- yttrium scandium sulfide YSc₅S₆ [C2/m], neutral Y-on-Sc antisite (site 2 of 3), 36-atom cell, from the pure elements: r2SCAN meta-GGA E_form -0.20 eV